r2SCAN on r2SCAN+rVV10 geometries run on bare monoclinic ZrO2(-111), surface Zr atom (bonded to 6 O, and to Cl of the adsorbate; 1.4 Å below the adsorbate-free surface's top heavy atom; one of 4 alike) beside intact adsorbed HfCl4, coverage 0.75 per nm² (remark: partly dissociated, with a bond stretched by over 18%) finished: Bader charge of Zr (ground state) = 2.63 e, Bader charge of Zr (with the core hole, counting its charge) = 2.66 e, range of the initial-state Zr 3d5/2 shifts over the like atoms (highest less lowest) = 0.22 eV
DFT-r2SCAN run on amorphous ZrO₂ film with TiN(001) top and bottom electrodes and 5.2 × 10¹⁴ cm⁻² of extra oxygen, Zr atom (bonded to 5 O at 1.94 to 2.32 Å; 3.4 Å into the amorphous ZrO2 from the electrode's outer plane) in a stack (remark: one small model of the interface) finished: Bader charge of Zr (ground state) = 2.64 e, gain of electrons on the atom with a core hole (in the bands within about 1 eV of the Fermi level) = 0.44
DFT-r2SCAN run on HfZrO₄ (Pc), Ti(Hf) center, 0 charge state, polar o-phase, Hf and Zr ordered on alternate (001) planes finished: Bader charge of Zr (one atom 4.0 Å from the defect's centre) = 2.67 e, Bader charge of O (one atom 4.4 Å from the defect's centre) = -1.34 e
r2SCAN on r2SCAN+rVV10 geometries run on amorphous SiO₂ surface with OH at an areal density of 4.1 nm⁻², Zr atom (bonded to 4 N, and to 2 O of the surface) of intact adsorbed Zr(NMe2)4, coverage 0.69 × 10¹⁴ cm⁻² (remark: one small patch, and a learned potential made the glass; the surface is metastable, as it has a lower form; at best metastable, as a reacted form is lower) finished: Bader charge of Zr (ground state) = 2.38 e, Bader charge of Zr (with the core hole, counting its charge) = 2.30 e, adsorbate's gain of Bader electrons with the core hole (which overstates the charge transfer) = 0.11
r2SCAN+rVV10 run on single Zr atom on freestanding pristine monolayer PtSe₂ in the 1T phase, at the site where it adsorbs finished: Bader charge of Zr = 1.41 e, shortest Zr-Se distance = 2.53 Å, shortest Zr-Pt distance = 2.91 Å
r2SCAN+rVV10 run on single Zr atom on suspended monolayer h-BN with a six-atom nanopore (one ring missing), at the site where it adsorbs finished: Bader charge of Zr = 1.64 e, Hirshfeld moment of Zr = 1.38 μB, net spin moment = 2 μB, shortest Zr-N distance = 2.41 Å
DFT-r2SCAN run on orthorhombic Hf₀.₅Zr₀.₅O₂ capacitor with W(001) electrodes and 6.0 excess oxygen atoms per nm², Zr atom (bonded to 7 O at 2.04 to 2.33 Å; 3.1 Å into the orthorhombic Hf0.5Zr0.5O2 from the electrode's outer plane that the polarization points towards) in a stack (remark: one small model of the interface; the stack has a lower, rebuilt form) finished: Bader charge of Zr (ground state) = 2.65 e, gain of electrons on the atom with a core hole (in the bands within about 1 eV of the Fermi level) = 0.63
r2SCAN on r2SCAN+rVV10 geometries run on bare Ir(111), Zr atom (bonded to 3 N and 5 C) of intact adsorbed ZrCp(NMe2)3, coverage 0.98 per nm² (remark: at best metastable, as a reacted form is lower) finished: Bader charge of Zr (ground state) = 2.17 e, Bader charge of Zr (with the core hole, counting its charge) = 1.90 e, adsorbate's gain of Bader electrons with the core hole (which overstates the charge transfer) = 0.98